Within MS0, the (010) surface of In2Te (Cmcm) (19.4 Å film) (remark: doubtful: it includes the strain energy of another functional's geometry) is found to have a surface energy of 0.32 J/m2. A phosphorus dopant on a selenium site (P_Se) (site 3 of 4) in TiSnS2Se2 (P3m1) (1 out of 16) was studied in r²SCAN (remark: doubtful: the moment doesn't fit the electron count, so bands are partly filled on this k-mesh), where its net spin moment of the cell equals 0.779 μB and its largest spin moment on one atom equals 0.203 μB.